Computed values

ZrSi<sub>2</sub> (Cmcm), He interstitial (He<sub>i</sub>), most stable site, He next to 5 Si; r2SCAN meta-GGA; nearest He–Si separation: 2.16 Å; distance from He to the nearest ideal Si lattice site: 1.96 Å